## ordered MgNi2As0.5P1.5 (space group Amm2), applied [100]–[001] shear of +5.4%
DFT-PBEsol results
lowest optical phonon at the zone centre (negative if imaginary): 73.24 cm⁻¹

## IrPdO4 (space group Cmmm), +0.75% equibiaxial strain in (001)
DFT-HSE06 results
lowest optical phonon at the zone centre (negative if imaginary): 77.69 cm⁻¹